At the PBEsol level, Sr2Au2Zn3Si3 in C2 (remark: doubtful: the cell and its end members may not have kept one structure) shows an enthalpy of mixing ΔH$_{mix}$ from the I4mm end members SrAuZn$_3$ and SrAuSi$_3$ of 12.34 meV atom⁻¹.